formula & space group & system & functional & result \\
\hline
TiP & P6$_3$/mmc & - & GGA-PBEsol & theoretical band gap E$_g$ 0.00 eV \\
monoclinic KO3Cl & P21/m & (010) surface, 16.8 Å film & r2SCAN+D3(BJ) & electron affinity 1.26 eV \\